Simulation summary

When monoclinic indium aluminum oxide (InAlO3) (C2/m, no. 12) is calculated with MACE-MPA-0 (machine-learned potential), the V/N is 11.2 Å³/atom.

When Bi substituting for Ge in GeSi4C (P3m1) (1 in 4) is calculated with r²SCAN, the N(E) within ~0.4 eV of EF is 0.158 states/eV per atom.

When CsCl-type BrCs(110) surface (Pm-3m, no. 221) (d_slab = 15.0 Å) is calculated with PBE (remark: doubtful: it includes the strain energy of another functional's geometry), the surface formation energy is 0.11 J/m^2.

As measured, undoped Mg3P2 (Ia-3) has a band gap of 1.6 eV (approximate value). We ran MS2 on the point defect V_Mg^× (4-fold site) in trigonal magnesium phosphide (Mg3P2) (P-3m1, no. 164) (30-atom supercell) and found that its computed widest gap in the density of states around EF is 1.688 eV and its computed E_LUMO − E_HOMO is 0.000 eV.

When the (11-20) face of rhombohedral barium scandium tantalum sulfide (Ba2ScTaS6) (R-3, no. 148) (d_slab = 7.1 Å) is calculated with PET-OMAD-S (machine-learned potential), the surface formation energy is 0.46 J/m^2.

When the point defect Te_Nb^× in trigonal NbSe2Te2W (P3m1, no. 156) (24-atom supercell) is calculated with rev-vdW-DF2, the N(E) within ~0.4 eV of EF is 0.314 states/eV per atom.

When the (010) surface of GaAl3PAs3 (Cm) (6.0 Å film) is calculated with r²SCAN (remark: doubtful: it includes the strain energy of another functional's geometry), the surface formation energy is 0.91 J/m^2.

We ran r²SCAN on orthorhombic Ge2MoSi4W2(100) surface (Fmm2, no. 42) (d_slab = 4.6 Å) and found that its work function is 4.71 eV.

We ran PBE on hexagonal ordered Ta0.25Nb0.75N(11-20) surface (P-6m2, no. 187) (d_slab = 7.4 Å) and found that its nearest-neighbor distance averaged over all atoms is 2.102 Å, its slab thickness d between the centres of the outermost atoms is 5.943 Å and its min. internuclear distance is 2.005 Å.

We ran HSE06@PBE on rhombohedral calcium lead sulfide (CaPbS2) (R-3m, no. 166) and found that its computed min. direct gap is 2.352 eV.

When a 2D sheet of monoclinic ordered WS1.5Se0.5 (Cm, no. 8) (1 monolayer) is calculated with PBE+D3(BJ), the nearest-neighbor distance averaged over all atoms is 2.429 Å, the distance between the outermost atomic planes is 3.309 Å, the cell parameter a is 3.190 Å and the cell length b is 5.520 Å.

When monoclinic cadmium manganese chloride (CdMnCl4) (C2/m, no. 12) is calculated with rev-vdW-DF2 (remark: doubtful), the hole effective mass (harmonic mean over directions) is 1.633 m₀.